We ran DFT (LDA) on the (100) surface of LaNi2SnP (space group P4/nmm) (8.5 Å film) (remark: doubtful: it includes the strain energy of another functional's geometry) and found that its surface energy is 1.30 J/m².
When Y2Ni6B (111) (space group Fm-3m) (4.5 Å thick film) is calculated with DFT (r2SCAN), the surface energy is 1.40 J/m².
We ran DFT (r2SCAN) on Li2CaAg2P2 (11-20) (space group R-3m) (10.6 Å thick film) and found that its surface energy is 0.92 J/m².
When HfAu5 (100) (space group Cmmm) (13.0 Å thick film) is calculated with PET-OMat-S (machine-learned potential), the surface energy is 0.91 J/m².
We ran WC on Sc2FeAg (110) (space group P4/mmm) (4.4 Å thick film) (remark: doubtful: it includes the strain energy of another functional's geometry) and found that its surface energy is 1.50 J/m².
We ran DFT (PBEsol) on Sr2TaO4 (100) (space group I4/mmm) (8.0 Å thick film) and found that its surface energy is 0.98 J/m².
We ran hybrid DFT (HSE06) on the (101) surface of Ta2WSi2 (space group P4/mbm) (12.4 Å film) (remark: doubtful: it includes the strain energy of another functional's geometry) and found that its surface energy is 2.59 J/m².
When the (100) surface of Zr5Cu2Al (space group I4/mmm) (6.4 Å film) is calculated with HSEsol (remark: doubtful: it includes the strain energy of another functional's geometry), the surface energy is 1.84 J/m².
When CoPt2Cu4 (100) (space group Immm) (6.7 Å thick film) is calculated with DFT (PBEsol), the surface energy is 2.08 J/m².
We ran DFT (PBEsol) on the (100) surface of CsCuS (space group Cmcm) (10.5 Å film) and found that its surface energy is 0.26 J/m².
We ran DFT (PBEsol) on the (10-10) surface of Pb2SnS2Se (space group P-3m1) (10.9 Å film) and found that its surface energy is 0.39 J/m².
When CaLa2P (11-20) (space group R-3m) (8.0 Å thick film) is calculated with DFT (PBEsol), the surface energy is 0.84 J/m².
We ran DFT (PBEsol) on α-NdB3O6 (010) (8.0 Å thick film) (remark: doubtful: the cell's symmetry or starting geometry may have kept it from a lower structure) and found that its surface energy is 1.94 J/m².
We ran hybrid DFT (HSE06) on Cs2RbMnO4 (100) (space group Imm2) (6.3 Å thick film) and found that its surface energy is 0.28 J/m².
We ran PET-OMAD-S (machine-learned potential) on Ti4WGe3 (101) (space group I4/mcm) (6.8 Å thick film) and found that its surface energy is 2.00 J/m².
We ran r²SCAN+SOC on Y6ZnSe5 (010) (space group C2/m) (12.1 Å thick film) (remark: doubtful: it includes the strain energy of another functional's geometry) and found that its surface energy is 0.92 J/m².
When chi-Fe5C2 (001) (7.3 Å thick film) is calculated with DFT (PBEsol), the surface energy is 3.06 J/m².
When the (0001) surface of Rh2Pd3 (space group R-3m) (11.1 Å film) is calculated with HSE03 (remark: doubtful: it includes the strain energy of another functional's geometry), the surface energy is 2.64 J/m².
When IrCu3Al6 (11-20) (space group P3m1) (8.3 Å thick film) is calculated with DFT (r2SCAN), the surface energy is 1.43 J/m².
When the (101) surface of Ca2MgCu4 (space group I4/mcm) (15.0 Å film) is calculated with hybrid DFT (HSE06) (remark: doubtful: it includes the strain energy of another functional's geometry), the surface energy is 0.78 J/m².
We ran HISS on InGa3 (100) (space group I4/mmm) (8.1 Å thick film) (remark: doubtful: it includes the strain energy of another functional's geometry) and found that its surface energy is 0.54 J/m².
When RbMoPO5Cl (100) (space group P4/nmm) (12.9 Å thick film) is calculated with DFT (r2SCAN), the surface energy is 0.42 J/m².
We ran DFT (PBEsol) on Ga4AlSb5 (100) (space group I-4) (9.7 Å thick film) and found that its surface energy is 0.68 J/m².
We ran hybrid DFT (HSE06) on CaLa2ZrO6 (10-10) (space group R-3) (5.2 Å thick film) and found that its surface energy is 1.06 J/m².
We ran MACE-MPA-0 (machine-learned potential) on the (110) surface of CdZnS2 (space group Pmn21) (6.8 Å film) and found that its surface energy is 0.30 J/m².
When MgCd2Se3 (010) (space group Imm2) (6.4 Å thick film) is calculated with N12 (remark: doubtful: it includes the strain energy of another functional's geometry), the surface energy is 0.28 J/m².
When the (010) surface of Ag7Zn2Ga2 (space group Imm2) (17.6 Å film) is calculated with BLYP (remark: doubtful: it includes the strain energy of another functional's geometry), the surface energy is 0.39 J/m².
When Cs2Rb2OAt2 (100) (space group I4/mmm) (11.3 Å thick film) is calculated with DFT (LDA) (remark: doubtful: it includes the strain energy of another functional's geometry), the surface energy is 0.21 J/m².
We ran BEEF-vdW on TiCu4 (001) (space group Pnma) (19.2 Å thick film) (remark: doubtful: it includes the strain energy of another functional's geometry) and found that its surface energy is 1.67 J/m².
When RhNiCu4 (110) (space group P4/mmm) (5.4 Å thick film) is calculated with DFT (PBEsol), the surface energy is 2.11 J/m².
When the (100) surface of NdRu2Ge2 (space group I4/mmm) (4.2 Å film) is calculated with DFT (r2SCAN), the surface energy is 1.91 J/m².
We ran hybrid DFT (HSE06) on MgSbSe2I (100) (space group C2/m) (13.2 Å thick film) and found that its surface energy is 0.14 J/m².